DFT results

[ωB97M-V/SMD//B3LYP-D4] fifth intermediate in the aqueous cleavage of the Ge-O bond of GeCl3-OGeH3 (a cluster model of GeO2) by H2O2 (keeping its O-O bond), 3 further explicit waters, etchant at 1 mol/L, associative path; at this point: adduct: Wiberg index of the scissile Ge–O bond to the leaving group = 0.38, IAO net charge q(Ge) of the central atom = 1.28 e, IAO charge on the leaving O = -0.75 e
[ωB97M-V/SMD//B3LYP-D4] fourth intermediate in the aqueous cleavage of the Ge-O bond of Ge(OH)2F-OGe(OH)3 (a cluster model of GeO2) by HF, 3 further explicit waters, etchant at 1 mol/L, associative path; at this point: adduct: Wiberg index of the scissile Ge–O bond to the leaving group = 0.62, IAO net charge q(Ge) of the central atom = 1.77 e, IAO charge on the leaving O = -0.95 e
[ωB97M-V/SMD//B3LYP-D4] the first transition state in the aqueous cleavage of the Ge-O bond of Ge(OH)2F-OSiH3 (a cluster model of SiGe's oxide) by HF, 3 further explicit waters, etchant at 1 mol/L, associative path; at this point: Ge-F forms and H transfer: Wiberg index of the scissile Ge–O bond to the leaving group = 0.76, IAO net charge q(Ge) of the central atom = 1.83 e, IAO charge on the leaving O = -0.97 e, Ge-F Wiberg bond order (forming bond) = 0.11
[ωB97M-V/SMD//B3LYP-D4] third transition state in the aqueous cleavage of the Ge-O bond of Ge(OH)3-OSi(OH)3 (a cluster model of SiGe's oxide) by HF, 3 further explicit waters, etchant at 1 mol/L, associative path; at this point: Ge-O breaks: Wiberg index of the scissile Ge–O bond to the leaving group = 0.19, IAO net charge q(Ge) of the central atom = 1.81 e, IAO charge on the leaving O = -0.88 e